Ni5Al (P-62m) by DFT-r2SCAN → ε$_{2}$^inter(3 eV) 11, ε$_{2}$^inter(5 eV) 7.1
Sc2Zn16Sn (R3m) by DFT-r2SCAN → ε$_{2}$^inter(0.5 eV) 62, ε$_{2}$^inter(0.75 eV) 54, ε$_{2}$^inter(1 eV) 49, ε$_{2}$^inter(1.25 eV) 39, ε$_{2}$^inter(1.5 eV) 36, ε$_{2}$^inter(2 eV) 34
La$_{3}$PTe$_{2}$ (C2/m) by r2SCAN+rVV10 → ε$_{2}$^inter(0.5 eV) 18, ε$_{2}$^inter(0.75 eV) 22, ε$_{2}$^inter(1 eV) 8.1, ε$_{2}$^inter(1.25 eV) 3.5, ε$_{2}$^inter(1.5 eV) 2.0, ε$_{2}$^inter(2 eV) 1.7
InRhPt$_{2}$ (I$\bar{4}$m2) by DFT-r2SCAN → ε$_{2}$^inter(0.5 eV) 55, ε$_{2}$^inter(0.75 eV) 40, ε$_{2}$^inter(1 eV) 31, ε$_{2}$^inter(1.25 eV) 35, ε$_{2}$^inter(1.5 eV) 30, ε$_{2}$^inter(2 eV) 30
ZrHf$_{5}$ (P$\bar{6}$2m) by DFT-r2SCAN → ε$_{2}$^inter(0.5 eV) 13, ε$_{2}$^inter(0.75 eV) 35, ε$_{2}$^inter(1 eV) 45, ε$_{2}$^inter(1.25 eV) 30, ε$_{2}$^inter(1.5 eV) 26, ε$_{2}$^inter(2 eV) 28
MoWV (Amm2) by DFT-r2SCAN → ε$_{2}$^inter(3 eV) 21, ε$_{2}$^inter(5 eV) 20
HfFeC (P-62m) by DFT-r2SCAN → ε$_{2}$^inter(3 eV) 16, ε$_{2}$^inter(5 eV) 11
Zn$_{2}$Pd$_{2}$La (I4/mmm) by DFT-r2SCAN → ε$_{2}$^inter(0.5 eV) 61, ε$_{2}$^inter(0.75 eV) 53, ε$_{2}$^inter(1 eV) 34, ε$_{2}$^inter(1.25 eV) 23, ε$_{2}$^inter(1.5 eV) 16, ε$_{2}$^inter(2 eV) 9.7
Ag$_{2}$Mg$_{5}$Sr (Immm) by DFT-r2SCAN → ε$_{2}$^inter(3 eV) 4.4, ε$_{2}$^inter(5 eV) 1.4
In$_{2}$ZnPt$_{2}$ (P$\bar{3}$m1) by DFT-r2SCAN → ε$_{2}$^inter(3 eV) 15, ε$_{2}$^inter(5 eV) 7.1
Zn$_{3}$Sr (Cmcm) by DFT-r2SCAN → ε$_{2}$^inter(3 eV) 12, ε$_{2}$^inter(5 eV) 3.5
LaYNi4Sn2 (P-6m2) by DFT-r2SCAN → ε$_{2}$^inter(0.5 eV) 44, ε$_{2}$^inter(0.75 eV) 19, ε$_{2}$^inter(1 eV) 14, ε$_{2}$^inter(1.25 eV) 13, ε$_{2}$^inter(1.5 eV) 14, ε$_{2}$^inter(2 eV) 13